DFT results

- magnesium boronitride (#123): hybrid DFT (HSE06) formation energy per atom -0.85 eV atom⁻¹
- Li2YLuS4 (#119): PET-MAD-S 1.6+D3(BJ) (machine-learned potential) G_H 42.10 GPa, Young's modulus E in the Hill approximation 101.8 GPa, maximum phonon frequency at Γ (simulation cell) 312.2 cm^-1, ΔH_mix relative to LiLuS2 (I41/amd) and LiYS2 (I41/amd) 4.587 meV/atom, Poisson's ratio (Voigt–Reuss–Hill average) 0.209, aggregate compressional wave velocity V_P 5.161 km/s
- K2CdTiO4 (#82): DFT-PBEsol softest optical mode frequency at q = 0 (negative if unstable) 76.67 cm^-1, ε_∞ (isotropic average) 3.341, mean long-wavelength refractive index 1.828, refractive index difference n_e − n_o -0.025
- hexagonal zinc monoselenide: hybrid DFT (HSE06) calculated E_g^dir 2.472 eV; vs measured: band gap 2.8 eV (wurtzite, 0 K, direct)